Within ωB97M-V//ωB97X-D3(BJ), gaseous MnBr3 (name: manganese tribromide) is found to have a Br 4p AO contribution to the excess-electron MO (optimized anion) of 77 %, a Mn 3d AO contribution to the excess-electron MO (optimized anion) of 22 % and a √⟨r²⟩ of the excess-electron orbital at the anion's equilibrium structure of 2.4 Å.
gaseous GaBr3(NHMe2) (name: tribromo(dimethylamine)gallium) was studied in ωB97M-V//ωB97X-D3(BJ), where its Br 4p AO contribution to the excess-electron MO (optimized anion) equals 42 %, its Ga 4s AO contribution to the excess-electron MO (optimized anion) equals 38 %, its Ga 4p AO contribution to the excess-electron MO (optimized anion) equals 12 %, its excess-electron orbital weight outside the occupied free-atom shells (relaxed anion) equals 4 % and its √⟨r²⟩ of the excess-electron orbital at the anion's equilibrium structure equals 2.4 Å.
gaseous CFBr3 (name: tribromofluoromethane) was studied in ωB97M-V//ωB97X-D3(BJ), where its Br 4p AO contribution to the excess-electron MO (optimized anion) equals 55 %, its C 2p AO contribution to the excess-electron MO (optimized anion) equals 20 %, its C 2s AO contribution to the excess-electron MO (optimized anion) equals 17 % and its √⟨r²⟩ of the excess-electron orbital at the anion's equilibrium structure equals 2.2 Å.
Within ωB97M-V//ωB97X-D3(BJ), gaseous GeH2Br2 (name: dibromogermane) is found to have a Br 4p AO contribution to the excess-electron MO (optimized anion) of 38 %, a Ge 4p AO contribution to the excess-electron MO (optimized anion) of 35 %, a Ge 4s AO contribution to the excess-electron MO (optimized anion) of 18 %, a H 1s AO contribution to the excess-electron MO (optimized anion) of 5 % and a √⟨r²⟩ of the excess-electron orbital at the anion's equilibrium structure of 2.3 Å.